r²SCAN gives Co4MoTi5 (P4/mmm) an average DOS within approximately ±0.4 eV of the Fermi level of 1.015 states/eV per atom. HSE predicts that W3VCN3 (P3m1) has an average DOS within approximately ±0.4 eV of the Fermi level of 0.361 states/eV per atom.